Computed values

mBEEF predicts that Zr substituting for Bi (site 1 of 3) in Sc2Bi3SbTe9 (space group Cm) (16.7% Zr) has a total spin moment m_s of the cell of 1 μB and a largest atomic spin magnetic moment of 0.603 μB.
r2SCAN gives CuNi3S8 (space group R-3) (remark: doubtful: the cells may be in different spin or electronic states, so their differences needn't come from the stated change) a mean density of states in a window of roughly ±0.4 eV centred on E_F of 0.631 states/eV per atom.
DD-RSH-CAM gives a neutral Si interstitial in ZnSiN2 (space group R3m) (28-atom cell) a calculated maximum gap around the Fermi energy of 2.824 eV and a calculated HOMO-LUMO gap of 2.824 eV.
PBEsol gives MgNi2P2 (100) (space group I4/mmm) (t_film = 9.6 Å) (remark: doubtful) a mean density of states in a window of roughly ±0.2 eV centred on E_F of 0.477 states/eV per atom.